Computed values

Task: estimate the r²SCAN+rVV10 result for wurtzite ZnO with Mn on 25% of the cation sites (stress-free, one quasi-random Zn36Mn12O48 cell) (remark: an electronic state is unsure).
Answer: average AIM (Bader) charge of Zn 1.28 e, average AIM (Bader) charge of Mn 1.43 e and average AIM (Bader) charge of O -1.32 e

Q: What does rev-vdW-DF2 give for the band of the Si-H stretch of SiH bonded to three Si (one mode per cell) at the reacting site before the step Si-H* + SiPh(OMe)3 → Si-SiPh(OMe)2* + MeOH on Si(100)-(2×1), with one H on each dimer atom (1.2 nm² cell) (remark: not checked against measurements)?
A: The IR intensity per cell with the field normal to the surface is 17 km/mol.

Q: What does HISS give for the point defect W_Al in α-Al2O3 (M_tot = 1 μ_B at q = -2, M_tot = 0 μ_B at q = -3) (remark: one charge is never the lowest (negative U); a lower state was found; such values missed their lab check)?
A: The vertical optical ionization energy, electron to the conduction band, initial charge state -3 is 2.99 eV and the vertical PL energy, valence band hole captured by the defect at q = -3 is 6.46 eV.

Task: estimate the DFT (r2SCAN) result for a free-standing 0.87 nm diameter [111] nanowire of OsSi [Pm-3m] (24 atoms per repeat, as Os12Si12) (remark: this method missed its lab check on elements' work functions).
Answer: WF 4.94 eV

Q: What does hybrid DFT (HSE06) give for the point defect Er_Mg in Al2MgO4 spinel [Fd-3m] (remark: a further charge may be stable; this method missed its lab check)?
A: The most positive stable charge state is 1 e and the minimum stable charge state is 0.00 e.

Q: What does rev-vdW-DF2 give for the surface reaction SiH3CH3* → SiH2CH3* + H* on silicon-terminated CoSi2(111) precovered with 1.8 PF3/nm² (surface cell area 1.12 nm²)?
A: The silicon-hydrogen distance in the activated complex (bond being broken) is 1.73 Å, the absolute value of the transition-state imaginary frequency, frozen slab is 513 1/cm, the net Bader charge of the adsorbate at the transition state is -0.10 e and the zero-point energy correction to the forward activation energy is -0.06 eV.

Q: What does TASK give for a missing Si atom close to the Si2N2O/Si(001) heterointerface (9.0 Å into the Si from interface 2, Si coordination 4) (remark: one site in one model; one charge is only metastable; a nearby site is lower; a lower state of another sort isn't counted; a broken-symmetry spin state; the same calculation in HSE06 missed its lab check)?
A: The trap energy ET − EV for the +1/0 transition, referenced to the Si valence band is -0.14 eV.

Task: estimate the ωB97X-D3(BJ) result for an intermediate of the gas-phase ligand exchange RuHCl(CO)3 + AlH3 → RuH2(CO)3 + AlH2Cl (singlet, with both the old and the new bonds).
Answer: ΔS(298 K, 1 bar) relative to separated reactants -161.6 J/(mol K), ruthenium–aluminum interatomic distance for the additional bond joining the reactants 2.70 Å, Ru–Al Mayer BO (additional inter-reactant bond) 0.31 and Hirshfeld charge of the first reactant fragment 0.12 e